DFT results

- trigonal DyCdInCl6 (P-31c): r2SCAN+rVV10 distance to the next valence band 0.33 eV
- cubic Ra2LuPuO6 (Fm-3m): r2SCAN+U sizes of spin moments (with spin-orbit coupling, Pu) 2.59 μB